DFT results

With r²SCAN, we obtain for Zn₃STe₂ (space group C222, no. 21) (C222 configuration) a calculated band gap of 0.81 eV.

With BEEF-vdW, we obtain for Sc₃CoRh₂Pt₆ (space group C2/m, no. 12) (-1.2% (001) biaxial strain) a magnetic moment of 0.17 μB/atom.

With r²SCAN, we obtain for Li2RaGeSe4 (space group I-42m) (-0.8% uniaxial strain along [100]) a volume of 26.8 Å³/atom.

Calculations on NbRu5Al4 (space group P4/mmm) with r²SCAN yield a lattice constant a of 3.045 Å, a lattice constant c of 14.94 Å, a density of 8.466 g/cm³, a mean distance to the nearest neighbour of 2.604 Å, a shortest distance from Al to its first shell of neighbours of 2.564 Å and a longest distance from Al to its first shell of neighbours of 3.125 Å.

Calculations on P₄SO₆ (space group P2₁/c, no. 14) (at p = 1 GPa) with PET-OMat-S+D3(BJ) (machine-learned potential) yield a volume of 15.0 Å³/atom.

Calculations on Ba₂Ag₂HfS₅ (space group C2/m, no. 12) with PET-MAD-S 1.6 (machine-learned potential) (remark: without LO-TO splitting) yield a highest zone-center phonon of 335 cm-1.

Calculations on UCuP2 (space group I4/mmm) (+1.5% biaxial strain in the (001) plane) with r²SCAN yield a density of states within about 0.2 eV of the Fermi level of 0.654 states/eV per atom, a spin polarisation near the Fermi level of 61.57 % and a largest spin moment on one atom of 1.908 μB.

Calculations on Ta₂Nb₃Pt (space group Cmmm, no. 65) with optB88-vdW (remark: doubtful: it includes the strain energy of another functional's geometry) yield a formation energy of -0.23 eV/atom.

Calculations on UV₂ (space group Fd-3m, no. 227) with SevenNet-0 (machine-learned potential) yield a volume of 16.6 Å³/atom.

Calculations on SrSbAsO₆ (space group P-31m, no. 162) with SevenNet-l3i5 (machine-learned potential) yield a bulk modulus of 96 GPa.

With HSE, we obtain for InGaAl4Sb4P2 (space group Cm) a density of 4.320 g/cm³, a mean distance to the nearest neighbour of 2.520 Å, a lattice constant a of 22.05 Å, a lattice constant b of 4.227 Å, a lattice constant c of 7.360 Å and a β of the conventional cell of 109.5 °.

With WC, we obtain for Bi₃As₅Te₆ (space group Pm, no. 6) (+2% (001) biaxial strain) a calculated band gap of 0.00 eV.

Calculations on C2H6Br5SeTa (space group Cmc21) with r2SCAN+D3(BJ) (remark: doubtful) yield an electron effective mass of 3.78 m_e.

With GGA-PBEsol, we obtain for Nb₂MoO₆ (space group P-31m, no. 162) a volume of 11.1 Å³/atom.

Calculations on C₂H₃AgClN (space group P2₁/m, no. 11) (at p = 3 GPa) with rev-vdW-DF2 yield a volume of 11.6 Å³/atom.

With GGA-PBEsol, we obtain for Sc2PtAl4Ge2 (space group I4/mmm) a density of states within about 0.2 eV of the Fermi level of 0.384 states/eV per atom.